DFT results

| Compound | Symmetry | Functional | Result |
|---|---|---|---|
| CrAuAl2 | P4/mmm | r2SCAN meta-GGA | quadrupole coupling size (Au) 215 MHz; highest NQR line (Au) 108 MHz |
| CaAu₄Al₂ | #139 | r2SCAN meta-GGA | quadrupole coupling size (Au) 214 MHz; highest NQR line (Au) 109 MHz |
| BaAu₄As₃ | #123 | r2SCAN meta-GGA | quadrupole coupling size (Au) 80.3 MHz; highest NQR line (Au) 42.3 MHz |
| TlFe₂AuI₈ | #12 | r2SCAN+U+rVV10 | quadrupole coupling size (Au) 176 MHz; highest NQR line (Au) 92.1 MHz |
| SrAu₂Si₂ | #139 | r2SCAN meta-GGA | quadrupole coupling size (Au) 76.7 MHz; highest NQR line (Au) 38.3 MHz; field gradient Vzz (Si) 0.15 ×10²¹ V/m² |
| TiPt₅Ga | #123 | r2SCAN meta-GGA | quadrupole coupling size (Ga) 0.228 MHz; highest NQR line (Ga) 0.114 MHz |
| CaIrIn₆ | #123 | r2SCAN meta-GGA | quadrupole coupling size (Ir) 30.4 MHz; highest NQR line (Ir) 15.2 MHz |
| K₂Au₂ThTe₄ | #12 | r2SCAN+rVV10 | quadrupole coupling size (Au) 409 MHz; highest NQR line (Au) 206 MHz |